Q: What does HSE06 ΔSCF on r2SCAN+rVV10 geometries give for a surface In atom (bonded to 3 P, and to N of the adsorbate; 0.5 Å below the adsorbate-free surface's top heavy atom) beside intact adsorbed NH3 on pristine InP(110) (coverage 0.68 × 10¹⁴ cm⁻²) (remark: its lab check passed, but had no case like this; its calibration, in a metal, may not carry over)?
A: The In 3d5/2 binding energy (referenced to the vacuum level of the adsorbate-free surface, calibrated to one measured line) is 449.22 eV.

Q: What does r2SCAN ΔSCF on r2SCAN+rVV10 geometries give for an In atom (bonded to 3 N, and to O of the surface) of intact adsorbed In(NMe2)3 on hydroxylated α-Al₂O₃ (0001) facet with bridge-bonded OH at a surface concentration of 15.3/nm² (coverage 0.73 × 10¹⁴ cm⁻²) (remark: its lab check passed, but had no case like this; its calibration, in a metal, may not carry over)?
A: The In 3d5/2 binding energy (referenced to the vacuum level of the adsorbate-free surface, calibrated to one measured line) is 449.10 eV.